Simulation summary

Mg2TiGeO6 (R3), neutral O interstitial, 40-atom cell, from the pure elements / MACE-MPA-0 (machine-learned potential) / formation energy E<sub>f</sub>: 1.88 eV
ZrTi<sub>3</sub>Si<sub>8</sub> (Amm2), V<sub>Ti</sub> (q = 0) (site 2 of 2), 36-atom supercell, elemental reference states / MS2 (remark: doubtful: it includes the strain energy of another functional's geometry) / formation energy E<sub>f</sub>: 2.99 eV
Ba4In2S5Te2 (P4/mbm), neutral S-on-Te antisite, 26-atom cell, from the pure elements / GGA-PBE / formation energy E<sub>f</sub>: -0.30 eV
RhNiAs (P4/nmm), neutral Rh vacancy, 24-atom cell, from the pure elements / LDA (remark: doubtful: it includes the strain energy of another functional's geometry) / formation energy E<sub>f</sub>: 1.00 eV
MgZnSn<sub>2</sub>O<sub>6</sub> (R3), Sn<sub>Zn</sub> (q = 0), 40-atom supercell, elemental reference states / SevenNet-0 (machine-learned potential) / formation energy E<sub>f</sub>: 1.66 eV
SnGeO4 (Cmmm), neutral Ge-on-Sn antisite, 24-atom cell, from the pure elements / r²SCAN / formation energy E<sub>f</sub>: 0.31 eV
MnPtSb (F-43m), neutral Sb interstitial, 24-atom cell, from the pure elements / PET-OMat-S (machine-learned potential) / formation energy E<sub>f</sub>: 2.01 eV
Ni3Si (Pm-3m), neutral Ni vacancy, 32-atom cell, Si-rich / SevenNet-0 (machine-learned potential) / formation energy E<sub>f</sub>: 0.18 eV